{"compound": "rhombohedral SnGe2C", "space_group": "No. 160", "system": "at 2 GPa", "method": "DFT-r2SCAN", "ΔV/V0 [%]": -2.056}
{"compound": "tetragonal AgPN2", "space_group": "No. 122", "system": "at 12 GPa", "method": "DFT-r2SCAN", "ΔV/V0 [%]": -5.230}
{"compound": "trigonal SnGe5Se5Te", "space_group": "No. 156", "system": "at 0.5 GPa", "method": "DFT-HSE06", "ΔV/V0 [%]": -1.480}
{"compound": "Cu2Sb-type AlMnGe", "space_group": "No. 129", "system": "at 5 GPa", "method": "DFT-r2SCAN", "ΔV/V0 [%]": -3.890}